DFT results

Formula; Symmetry; Case; Theory; Remark; Result
Co2Ag2Ru; I4mm; -; DFT (r2SCAN); doubtful: it relaxed to a cell whose proportions differ from the given one's by over 8%; heat of formation 0.26 eV/atom
PtNi8; I4/mmm; FM state; hybrid DFT (HSE06); -; net magnetic moment μ 0.81 μB per atom